DFT results

* Sn on Ti's site in amorphous Ti42Si8N50, mean over sites: PBEsol on r2SCAN geometries (remark: not checked against measurements; a learned potential made the glass; some hops differ from the host atom's; other atoms move most in some hops; sites were chosen for an easy hop of the host's atom) difference in vacancy-mediated diffusion activation energy from Ti self-diffusion, taken as barrier difference less vacancy binding energy -1.11 eV
* Cu on Ti's site in amorphous TiSi, mean over sites: PBEsol on r2SCAN geometries (remark: not checked against measurements; a learned potential made the glass; other atoms move most in some hops; some hops differ from the host atom's; sites were chosen for an easy hop of the host's atom) difference in vacancy-mediated diffusion activation energy from Ti self-diffusion, taken as barrier difference less vacancy binding energy -0.62 eV